- polar orthorhombic (Pca21) Hf0.5Zr0.5O2 with Ce on 6.25% of the cation sites, (111) film at +3% biaxial strain, one quasi-random Hf15Zr15Ce2O64 cell, uniform polarization reversal through the tetragonal structure: r2SCAN+rVV10 (remark: the tetragonal structure is no minimum here, so the path may pass by others) transition-state volume per cation 34.96 Å3, calculated energy gap (at the transition state) 2.3 eV
- polar orthorhombic (Pca21) ZrO₂ with Ge on 6.25% of the cation sites, (001) film at -2% biaxial strain, one quasi-random Zr30Ge2O64 cell, uniform polarization reversal with oxygen crossing the cation planes, through Pbcm: r2SCAN+rVV10 transition-state volume per cation 32.39 Å3, calculated energy gap (at the transition state) 4.1 eV